Calculated properties

## Mg3ZnSi4O12 in C2
MACE-MPA-0 (machine-learned potential) results
remark: doubtful: the cell and its end members may not have kept one structure
ΔE_mix vs. C2/c MgSiO3 and C2/c ZnSiO3: 1.416 meV/atom